Computed values

1. a-InGaZnO4 (cooling rate 270 K/ps), Ga atom (bonded to 4 O; 3.38 Å from the defect) at an O vacancy holding one H (charge +1; as H on metal; the missing O was bonded to 1 Ga and 3 Zn; nearest metals Ga at 1.8 Å, Zn at 2.1 Å, Zn at 2.3 Å, Zn at 2.8 Å and Zn at 2.9 Å): HSE06 on r2SCAN geometries (remark: such values missed their lab check; a learned potential made the glass) quadrupole coupling C_Q of ⁷¹Ga -15.2 MHz